First-principles data

We ran r²SCAN on ZrCuSiP (P4/nmm) and found that its decomposition energy (negative if stable) is 18 meV/atom and its DOS at the Fermi level is 0.14 per eV per atom.

When ClSe2TlW (Pca21) is calculated with r2SCAN+rVV10, the decomposition energy (negative if stable) is 26 meV/atom.

We ran r2SCAN+U+rVV10 on layered LiMnO2 and found that its decomposition energy (negative if stable) is 19 meV/atom.

We ran r²SCAN on LiCuMnS2 (Fdd2) and found that its decomposition energy (negative if stable) is 27 meV/atom.